Task: estimate the r2SCAN result for Pd5Al3 [Pbam, no. 55].
Answer: elongation of the equilibrium shape 1.04, flatness of the equilibrium shape 1.021, share of the equilibrium shape on its main form of face 28 %, mean surface energy of the equilibrium shape 1.61 J/m², formation energy of a 5 nm particle -0.671 eV per atom and sphericity of the equilibrium shape 0.95

Task: estimate the r2SCAN result for the thorium disilicide (20-21) surface [P6/mmm, no. 191].
Answer: work function 3.9 eV

Task: estimate the QSGW result for BiOS [I4/mmm].
Answer: least direct gap by QSGW 2.26 eV

Q: What does vdW-DF3-opt2 give for Bi2OSe2 [P4/nmm, no. 129]?
A: The density is 8.13 g/cm³ and the energy above competing phases is 36 meV/atom.

Task: estimate the r2SCAN result for Sc3SiSe2 [Immm, no. 71].
Answer: volume 20 Å³ per atom

Task: estimate the PBEsol result for the Cr3Si-type Nb3Sb (110) surface.
Answer: surface energy 2.2 J/m²

Q: What does r2SCAN+rVV10 give for CsIn2Br3 [Cmcm]?
A: The density is 4.64 g/cm³, the energy above competing phases is 75 meV/atom and the cohesive energy is 2.87 eV/atom.

Q: What does r2SCAN give for anglesite (lead(II) sulfate)?
A: The net magnetic moment is 0.0 μB per atom.

Q: What does r2SCAN give for La3Si4 [Immm, no. 71]?
A: The volume is 24 Å³ per atom.

Task: estimate the r2SCAN result for the Gd2(CN2)NI (110) surface [Cmmm, no. 65].
Answer: surface energy 0.7 J/m²

Q: What does r2SCAN+U give for Zn2MnTa2O8 [C2/c, no. 15]?
A: The largest atomic moment is 4.24 μB, the magnetisation is 0.00 T and the lead of parallel spins over the best other order is -5 meV per magnetic atom.

Task: estimate the r2SCAN result for Ag2InBO4 [I-4, no. 82].
Answer: volume 12 Å³ per atom